Simulation summary

r²SCAN run on YTa3O9 (P21/m) (remark: has imaginary modes) finished: most imaginary phonon frequency = -37 cm-1, highest phonon frequency = 966 cm-1
r²SCAN run on CuZnCr4S8 (F-43m), 600 K finished: frequency below which heat is carried in 100 nm grains (50%) = 72 cm-1, frequency below which heat is carried in 100 nm grains (90%) = 165 cm-1